* CaZnAsH (R-3m), neutral Ca interstitial, 56-atom cell: DFT (r2SCAN) displacement d_max of the most displaced host atom 0.329 angstrom
* Pd₃SrP (C2/m, monoclinic), neutral interstitial phosphorus (Pᵢ), calculated in a cell of 30 atoms: DFT (r2SCAN) displacement d_max of the most displaced host atom 1.384 angstrom
* Ga3BN3P (P3m1), neutral H interstitial, 32-atom cell: DFT (r2SCAN) displacement d_max of the most displaced host atom 0.479 angstrom
* CdZn2SSe2 (I-4m2), neutral H interstitial, 30-atom cell: DFT (r2SCAN) displacement d_max of the most displaced host atom 0.543 angstrom